r2SCAN+rVV10 gives monoclinic K2S6TeY2 [#12] a K 3p PDOS per atom integrated over occupied states of 6.0, an occupied K 3p band center relative to the valence band maximum of -13.09 eV, an Y 4d PDOS per atom integrated over occupied states of 1.7, a Te 5s PDOS per atom integrated over occupied states of 2.0, an occupied Te 5s band center relative to the valence band maximum of -10.72 eV and a Te 5p PDOS per atom integrated over occupied states of 2.9. r²SCAN gives tetragonal Al2HfNi [#123] a Hf 5d PDOS per atom integrated over occupied states of 3.3, an occupied Hf 5d band center relative to the Fermi level of -1.91 eV, a Ni 3d PDOS per atom integrated over occupied states of 9.0, an occupied Ni 3d band center relative to the Fermi level of -2.24 eV, an Al 3p PDOS per atom integrated over occupied states of 2.3 and an occupied Al 3p band center relative to the Fermi level of -3.71 eV. r²SCAN predicts that orthorhombic Al3Zn2Zr3 [#63] has a Zr 4d PDOS per atom integrated over occupied states of 3.2, an occupied Zr 4d band center relative to the Fermi level of -1.50 eV, a Zn 3d PDOS per atom integrated over occupied states of 9.9, an occupied Zn 3d band center relative to the Fermi level of -7.48 eV, an Al 3p PDOS per atom integrated over occupied states of 2.7 and an occupied Al 3p band center relative to the Fermi level of -2.52 eV. r²SCAN predicts that YbPd(CO3)2 [P-1] has a C 2p PDOS per atom integrated over occupied states of 1.4, an occupied C 2p band center relative to the Fermi level of -8.37 eV, an O 2p PDOS per atom integrated over occupied states of 4.7 and an occupied O 2p band center relative to the Fermi level of -5.63 eV.